CuPtNi2Al2 in Amm2, orthorhombic | HISS | electronic density of states near the Fermi level (within about 0.2 eV) 0.263 states/eV per atom
In2BiSe in R-3m, rhombohedral | HSEsol (remark: doubtful) | electronic density of states near the Fermi level (within about 0.2 eV) 0.316 states/eV per atom
InAl3N2Sb2 in Cmm2, orthorhombic | HSEsol | electronic density of states near the Fermi level (within about 0.2 eV) 0.184 states/eV per atom
Hf2Ge in I4/mcm, tetragonal | DFT-PBEsol | electronic density of states near the Fermi level (within about 0.2 eV) 0.407 states/eV per atom
Mn3O in P6322, on the lattice of Mn3N | rMS-RPBEl (remark: doubtful: the cells may be in different spin or electronic states, so their differences needn't come from the stated change) | electronic density of states near the Fermi level (within about 0.2 eV) 0.995 states/eV per atom | near-EF spin polarization 27.17 % | largest local magnetic moment (spin contribution) 1.705 Bohr magnetons
La3AuN3 in P4/mmm, tetragonal, ε_[100] = +2.25%, uniaxial | r2SCAN+SOC | electronic density of states near the Fermi level (within about 0.2 eV) 0.253 states/eV per atom | strain energy 4.505 meV atom⁻¹ | uniaxial stress σ (positive in tension) 3.467 GPa
Ti3Au in P4/mmm | DFT-r2SCAN | electronic density of states near the Fermi level (within about 0.2 eV) 1.016 states/eV per atom | mean Fermi velocity ⟨vF⟩ 1.949 10⁵ m/s
TaNb2WC4 in R3m, rhombohedral, using the ZrNb2WC4 cell parameters | DFT-PBEsol | electronic density of states near the Fermi level (within about 0.2 eV) 0.361 states/eV per atom | arithmetic mean of the Voigt and Reuss shear moduli 198.1 GPa | aggregate Young's modulus Y (VRH) 486.1 GPa | elastic stiffness constant C11 548.1 GPa | elastic stiffness constant C12 155.0 GPa | elastic stiffness constant C13 186.8 GPa
FeAuSb4 in P2/m, monoclinic | WC | electronic density of states near the Fermi level (within about 0.2 eV) 0.537 states/eV per atom
Ti4Ru3Al in Pmmm | rMS-RPBEl | electronic density of states near the Fermi level (within about 0.2 eV) 0.450 states/eV per atom
ScRuZn5 in P4/mmm, tetragonal, (001) plane strained biaxially by +2.4% | DFT-HSE06 | electronic density of states near the Fermi level (within about 0.2 eV) 0.549 states/eV per atom | strain energy 5.451 meV atom⁻¹ | avg. in-plane stress (+ = tension) 1.848 GPa
TiIrCuIn in F-43m, on the lattice of ZrIrCuIn | optPBE-vdW | electronic density of states near the Fermi level (within about 0.2 eV) 0.945 states/eV per atom | mean Fermi velocity ⟨vF⟩ 2.637 10⁵ m/s
Pd2CuIn in P4/mmm, tetragonal | DFT (LDA) | electronic density of states near the Fermi level (within about 0.2 eV) 0.200 states/eV per atom | mean Fermi velocity ⟨vF⟩ 6.468 10⁵ m/s
Na2LiVH6 in Fm-3m | r2SCAN+SOC | electronic density of states near the Fermi level (within about 0.2 eV) 0.681 states/eV per atom | largest local magnetic moment (spin contribution) 1.781 Bohr magnetons | magnitude of the largest atomic orbital magnetic moment 0.077 Bohr magnetons
omega-Mo | DFT-PBEsol | electronic density of states near the Fermi level (within about 0.2 eV) 1.312 states/eV per atom | mean Fermi velocity ⟨vF⟩ 4.196 10⁵ m/s
B2 NiMn, ε_[001] = -1%, uniaxial | DFT-r2SCAN | electronic density of states near the Fermi level (within about 0.2 eV) 0.531 states/eV per atom | mean Fermi velocity ⟨vF⟩ 4.168 10⁵ m/s | near-EF spin polarization -39.49 % | largest local magnetic moment (spin contribution) 3.872 Bohr magnetons | strain energy 0.490 meV atom⁻¹ | uniaxial stress σ (positive in tension) -1.120 GPa